According to r²SCAN + Landauer transport, the bcc W(110) / 7 atomic planes of N-terminated rock-salt TiN(111) / bcc Mo(110) junction (bottom-to-top order, commensurate at 10:9:10 surface unit cells, ≤1.1% strain, close-packed directions aligned) (remark: this method missed its lab check on sharp joins of pure metals; an idealized interface) has a specific resistance of 2.59 fΩ m², a mean electron reflection probability (incident from the lower W) of 66.4 %, a mean electron reflection probability (incident from the upper Mo) of 75.9 % and a Landauer conductance per area of 0.2749 ×10¹⁵ S/m².

According to r²SCAN + Landauer transport, the fcc Cu(111) / 7 atomic planes of Ta-terminated rock-salt TaN(111) / 3 atomic planes of bcc Ta(110) / fcc Cu(111) junction (listed from the bottom up, matched at 19:13:14:19 surface cells, strained by up to 3.9%, each crystal's close-packed rows turned from the last one's by 10° then 16° then 7°, the two leads aligned) (remark: this method missed its lab check on sharp joins of pure metals; an idealized interface) has a specific resistance of 3.34 fΩ m², a mean electron reflection probability of 78.8 % and a Landauer conductance per area of 0.2359 ×10¹⁵ S/m².

According to LAK + Landauer transport, the asymmetric 51.7° grain boundary (6 -8 5)/(2 0 -1) (Σ25) in fcc Rh (remark: the same calculation in r2SCAN missed its lab check) has a specific resistance of 0.420 fΩ m², a mean electron reflection probability (incident from the (6 -8 5) grain) of 48.1 %, a mean electron reflection probability (incident from the (2 0 -1) grain) of 50.5 % and a Landauer conductance per area of 1.173 ×10¹⁵ S/m².

At the PBEsol + Landauer transport level, Cu substituting for Al at the asymmetric 31° grain boundary (-5 -3 4)/(-3 2 1) in θ-CuAl2 (lowest arrangement found, 1.81 antisite atoms per nm²) (remark: the same calculation in r2SCAN missed its lab check on pure metals' clean boundaries) shows a specific resistance of 0.985 fΩ m², a mean electron reflection probability (incident from the (-5 -3 4) grain) of 49.9 %, a mean electron reflection probability (incident from the (-3 2 1) grain) of 48.3 % and a Landauer conductance per area of 0.4985 ×10¹⁵ S/m².

According to r²SCAN + Landauer transport, the fcc Cu(001) / Al-terminated θ-CuAl2(001) junction (written bottom/top, 29:5 surface unit cells matched, mismatch strain up to 0.7%, each crystal twisted by 3° from the previous one (close-packed rows)) (remark: this method missed its lab check on sharp joins of pure metals; an idealized interface) has a specific resistance of 0.969 fΩ m², a mean electron reflection probability (incident from the lower Cu) of 52.1 %, a mean electron reflection probability (incident from the upper CuAl2) of 50.9 % and a Landauer conductance per area of 0.5321 ×10¹⁵ S/m².

According to PBEsol with spin–orbit coupling + Landauer transport, the Σ3 asymmetric tilt grain boundary with (110) and (114) boundary planes about the [1-10] axis in CsCl-type IrAl (remark: the same calculation in r2SCAN missed its lab check on pure metals' clean boundaries) has a specific resistance of 9.89 fΩ m², a mean electron reflection probability (incident from the (110) grain) of 75.0 %, a mean electron reflection probability (incident from the (114) grain) of 75.7 % and a Landauer conductance per area of 0.07617 ×10¹⁵ S/m².

According to r²SCAN + Landauer transport, the C54 TiSi2(001) / about 10 Å of melt-quenched TaN / C54 TiSi2(001) junction (the lowest in energy of 3 small samples, listed from the bottom up, close-packed rows parallel, with a the shortest axis and c the longest) (remark: this method missed its lab check on sharp joins of pure metals; a learned potential made the glass) has a specific resistance of 6.38 fΩ m², a mean electron reflection probability of 77.5 % and a Landauer conductance per area of 0.1215 ×10¹⁵ S/m².

According to PBEsol + Landauer transport, the bcc W(110) / about 10 Å of melt-quenched Ta2N / bcc W(110) junction (the lowest in energy of 3 small samples, listed from the bottom up, close-packed rows parallel) (remark: the same calculation in r2SCAN missed its lab check on sharp joins of pure metals; a learned potential made the glass; the film is partly ordered) has a specific resistance of 3.65 fΩ m², a mean electron reflection probability of 76.4 % and a Landauer conductance per area of 0.2096 ×10¹⁵ S/m².